First-principles data

Cs2YAgCl6 (Fm-3m), Cu-on-Ag substitution, 1 in every 4 substituted | PBEsol (remark: doubtful) | energy of substitution: 0.31 eV
ordered K0.5Na0.5Ta0.5Nb0.5O3 (Pmmm) | PBE (remark: doubtful) | hole eff. mass (directional harmonic avg.): 1.829 mₑ